DFT results

MACE-MPA-0 (machine-learned potential) gives Mg3Au2In3Ge (space group Cm) (remark: doubtful: the cell and its end members may not have kept one structure) an enthalpy of mixing ΔH_mix from the C2/m end members Mg3Au2Ge4 and Mg3Au2In4 of 5.967 meV per atom.
HSE06 predicts that Mg3Au2InGe3 (space group Cm) (remark: doubtful: the cell and its end members may not have kept one structure) has an enthalpy of mixing ΔH_mix from the C2/m end members Mg3Au2Ge4 and Mg3Au2In4 of -5.262 meV per atom.